Computed values

According to ωB97M-V//ωB97X-D3(BJ), the gas-phase ligand exchange TiCpCl3 + AlCl3 → TiCl4 + AlCpCl2 (remark: not checked against measurements) has a heat of reaction ΔH at 298 K of 85.5 kJ mol⁻¹, a free enthalpy of reaction ΔrG at 100 °C and 1 bar of 85.1 kJ mol⁻¹, a free enthalpy of reaction ΔrG at 200 °C and 1 bar of 85.2 kJ mol⁻¹, a free enthalpy of reaction ΔrG at 300 °C and 1 bar of 85.2 kJ mol⁻¹ and a free enthalpy of reaction ΔrG at 400 °C and 1 bar of 85.2 kJ mol⁻¹. According to PBEsol, randomly placed Mo atoms on Ta sites in Ta (tantalum) (Im3̄m) (c = 12.0/100 per lattice site) has an RMS atomic displacement from lattice sites of 0.05 Å and a maximum principal strain of any cell against the equal-volume ideal crystal, uncertainty up to 2 percentage points of 0.3 %.